Computed values

Compound & Case & Theory & Remark & Oxygen-17 quadrupolar coupling C_Q [MHz] & Electric-field-gradient (EFG) asymmetry η \\
\hline
amorphous InGaZnO4 of low density (5.53 g/cm³) & O atom (of a hydroxyl; neighbours Zn at 1.93 Å (which has 4 O), Zn at 1.98 Å (5 O); H at 0.973 Å; 0.97 Å from the defect) at interstitial H (charge -1; as a hydroxyl; nearest metals Zn at 2.4 Å, Zn at 2.6 Å, In at 2.8 Å, Zn at 3.2 Å and In at 3.3 Å) & DFT (r2SCAN) & such values missed their lab check; a learned potential made the glass; metals trap two of the electrons, and in HSE06 such forms are almost never as stable as charge +1 & -6.17 & 0.68 \\